{"compound": "BaSrHgAs2", "space_group": "Cmc21", "method": "r²SCAN+rVV10", "energy above the ground-state hull [meV per atom]": 0.0, "crystal binding energy relative to isolated atoms [eV atom⁻¹]": 3.32, "ρ_calc [g/cm³]": 6.39, "heat of formation with spin-orbit effects included [eV atom⁻¹]": -1.123}